First-principles data

According to HSE06 hybrid DFT, orthorhombic Cu<sub>2</sub>Al in No. 36 has a volume of 13 Å³ per atom.